DFT results

aminated monoclinic HfO2(001), with 3.8 bridging NH2 and 3.8 bridging OH per nm², gain peak (mostly the O-H stretch of hydrogen-bonded OH bonded to two Hf) in the infrared difference spectrum (after less before, reacting groups only, field normal to the surface, 20 cm-1 line width) of the step N-H* + HfCl4 → N-HfCl3* + HCl, 1.1 nm² cell by r2SCAN+rVV10 (remark: such values missed their lab check in r2SCAN+rVV10; the product may have lower forms) → harmonic wavenumber 2797 cm-1